DFT results

According to PBEsol ΔSCF on HSE06 geometries, an O atom (bonded to 2 Hf at 1.95 to 1.96 Å with an angle of 132°; 1.3 Å into the amorphous HfO2 from the interface) in a stack of HfO2 on In-terminated InAs(001) (remark: atoms' shifts narrowly missed their lab check; one small model of the interface) has an O 1s binding energy shift relative to the average inside the amorphous HfO2 of -0.57 eV, a ΔEB(O 1s, initial state) relative to the amorphous HfO2 interior mean of -0.36 eV and an O 1s final-state shift vs. the mean BE inside the a-HfO2 layer of -0.21 eV.
At the HSE06 ΔSCF on r2SCAN geometries level, an In atom (neighbours O at 2.06, 2.11, 2.12 and 2.24 Å; H at 1.81 Å; nearest metal Ga at 3.04 Å; 1.81 Å from the defect) at an O vacancy holding two H (charge +2; as one H on metal and a hydroxyl; the missing O was bonded to 3 In; nearest metals In at 1.9 Å, In at 2.1 Å, In at 2.3 Å, In at 3.1 Å and Ga at 3.3 Å) in amorphous In-Ga-Zn oxide (In:Ga:Zn = 2:1:1) (remark: not checked against measurements; a learned potential made the glass; without the cell's charged background, about 0.2 eV higher per unit of positive charge) shows an EB(In 3d) − ⟨EB(In 3d, defect-free film)⟩ of 0.35 eV.
At the CCSD(T)//ωB97X-D3(BJ) level, the gas-phase dissociation SiH3(CH2tBu) → SiH2(CH2tBu) + H (remark: not checked against measurements) shows a 0 K bond dissociation energy of 3.91 eV.
According to r2SCAN+rVV10, the band of the In-O stretch of OH bonded to Hf and In (mixed with the skeletal bend at Hf bonded to three Cl and two O; skeletal bend at OH bonded to three In; one mode per cell) at the reacting site after the step O-H* + HfCl4 → O-HfCl3* + HCl on hydroxylated bixbyite-type In2O3(111) (3.4 bridging OH nm⁻²) (1.8 nm² surface cell) (remark: not checked against measurements; the product may have lower forms; less sure, as it couples to atoms that were held) has an absolute IR intensity A per cell (E-field perpendicular to the surface) of 2.9 km/mol.
At the optB88-vdW//r2SCAN+rVV10 level, the reaction N-H* + Ru(tmm)(CO)3 → N-Ru(CO)3(tmm·H)* (Ru(tmm)(CO)3 = tricarbonyl(trimethylenemethane)ruthenium) at a full inhibitor layer of CF3COOH (bound by CF3COOH + NH2* → C2O2F3* + NH3; 3.4 per nm²), less one molecule per cell, on amorphous Si3N4 with 4.3 NH2 and 4.3 NH per nm² (1.16 nm² cell) (remark: not checked against measurements; its edge-sharing tetrahedra may be unusually reactive; one patch of a glass that a learned potential made; the slab has a lower form) shows a ΔE, separated reactants → adsorbed products of -0.21 eV.
At the PBE0-D3(BJ)//ωB97X-D3(BJ) level, the reaction CHBr3(g) + e⁻ → CHBr2(g) + Br⁻(g) (remark: not checked against measurements) shows a 0 K thermochemical limit for the reaction of -0.78 eV.
At the r2SCAN+rVV10 level, TiO2:Al (rutile, 2 Al_Ti + 1 V_O in 16 f.u.) (lowest arrangement found, (110) film strained 50% of the way to the lattice of RuO2, space group Cm) (remark: not checked against measurements; the rutile cell can't hold a distortion that may lower it; for one orientation of the dopants) shows a strain-induced energy change ΔE from the zero-stress state of 25.8 meV per formula unit, an average biaxial stress (+ tensile, − compressive) of 3.7 GPa, an in-plane lattice-mismatch strain via basal parameter a (negative if compressive) of -1.12 % and a strain applied to the film plane via the c lattice parameter (tension positive) of 2.81 %.
According to r2SCAN+rVV10, F2 adsorbed on Si(111), with one H on each top Si atom (coverage 0.87 per nm², reacted: split into 2 × F (on Si), 1 F-F bond opened) has a vacuum level shift ΔE_vac due to adsorption of 0.31 eV.